First-principles data

According to r2SCAN, As2 Co2 Hf7 (#44) has an unscreened Drude ħω_p of 3.03 eV, a minimum Drude plasma frequency over polarization directions of 1.24 eV, an energy of the lowest plasmon mode of 18.75 eV, a solar absorptance at zero transmittance of 47 %, a visible light transmittance of a 10 nm film of 25 % and a spectral width of the hyperbolic regime of 0.00 eV.
According to r2SCAN, Ag1 Mg3 Y1 (#11) has an unscreened Drude ħω_p of 3.66 eV, a minimum Drude plasma frequency over polarization directions of 3.21 eV, an energy of the lowest plasmon mode of 10.65 eV, a plasmonic FOM (−Re ε/Im ε) at 633 nm of 0.56, a solar absorptance at zero transmittance of 30 % and a visible light transmittance of a 10 nm film of 25 %.
At the r2SCAN level, Ir6 Mo1 Ti1 (#123) shows an unscreened Drude ħω_p of 5.36 eV, a minimum Drude plasma frequency over polarization directions of 5.28 eV, a solar absorptance at zero transmittance of 34 %, a visible light transmittance of a 10 nm film of 8 %, a spectral width of the hyperbolic regime of 0.00 eV and an interband ε2 averaged over 800–2500 nm of 45.
At the r2SCAN level, Ga2 Sc1 Zn2 Zr1 (#164) shows an unscreened Drude ħω_p of 3.47 eV, a minimum Drude plasma frequency over polarization directions of 2.93 eV, an energy of the lowest plasmon mode of 14.63 eV, a solar absorptance at zero transmittance of 47 %, a visible light transmittance of a 10 nm film of 27 % and a spectral width of the hyperbolic regime of 0.00 eV.
At the r2SCAN level, Ag1 In2 La1 (#139) shows an unscreened Drude ħω_p of 4.10 eV, a minimum Drude plasma frequency over polarization directions of 3.31 eV, an energy of the lowest plasmon mode of 11.51 eV, a plasmonic FOM (−Re ε/Im ε) at 633 nm of 0.69, a solar absorptance at zero transmittance of 33 % and a visible light transmittance of a 10 nm film of 26 %.
According to r2SCAN, Mo6 Nb2 W1 (#12) has an unscreened Drude ħω_p of 7.39 eV, a minimum Drude plasma frequency over polarization directions of 7.30 eV, an energy of the lowest plasmon mode of 11.02 eV, a plasmonic FOM (−Re ε/Im ε) at 633 nm of 0.07, a solar absorptance at zero transmittance of 33 % and a visible light transmittance of a 10 nm film of 15 %.
According to r2SCAN, Au2 Ba3 Zn4 (#12) has an unscreened Drude ħω_p of 4.29 eV, a minimum Drude plasma frequency over polarization directions of 3.77 eV, an energy of the lowest plasmon mode of 7.49 eV, a plasmonic FOM (−Re ε/Im ε) at 633 nm of 0.90, a solar absorptance at zero transmittance of 33 % and a visible light transmittance of a 10 nm film of 43 %.
At the r2SCAN level, Ga1 Ni2 Zn1 (#123) shows an unscreened Drude ħω_p of 6.59 eV, a minimum Drude plasma frequency over polarization directions of 5.87 eV, an energy of the lowest plasmon mode of 15.78 eV, a plasmonic FOM (−Re ε/Im ε) at 633 nm of 0.46, a solar absorptance at zero transmittance of 38 % and a visible light transmittance of a 10 nm film of 39 %.
At the r2SCAN level, Rh1 Zn1 (#12) shows an unscreened Drude ħω_p of 5.27 eV, a minimum Drude plasma frequency over polarization directions of 3.88 eV, an energy of the lowest plasmon mode of 13.10 eV, a plasmonic FOM (−Re ε/Im ε) at 633 nm of 0.21, a solar absorptance at zero transmittance of 35 % and a visible light transmittance of a 10 nm film of 17 %.
According to r2SCAN, Mg4GaAl (Amm2) has an unscreened Drude ħω_p of 7.70 eV, a minimum Drude plasma frequency over polarization directions of 7.46 eV, an energy of the lowest plasmon mode of 12.51 eV, a plasmonic FOM (−Re ε/Im ε) at 633 nm of 1.6, a solar absorptance at zero transmittance of 16 % and a visible light transmittance of a 10 nm film of 14 %.
At the r2SCAN level, Ir5 P1 Zr1 (#123) shows an unscreened Drude ħω_p of 5.02 eV, a minimum Drude plasma frequency over polarization directions of 4.74 eV, a solar absorptance at zero transmittance of 42 %, a visible light transmittance of a 10 nm film of 25 %, a spectral width of the hyperbolic regime of 0.00 eV and an interband ε2 averaged over 800–2500 nm of 41.
According to r2SCAN, Al12 Ca2 Cu5 (#166) has an unscreened Drude ħω_p of 4.34 eV, a minimum Drude plasma frequency over polarization directions of 3.62 eV, an energy of the lowest plasmon mode of 14.79 eV, a plasmonic FOM (−Re ε/Im ε) at 633 nm of 0.55, a solar absorptance at zero transmittance of 27 % and a visible light transmittance of a 10 nm film of 13 %.